Calculated properties

| crystal | functional | calculated least direct gap [eV] |
|---|---|---|
| pyrochlore Yb$_2$Ti$_2$O$_7$ | B3LYP | 3.62 |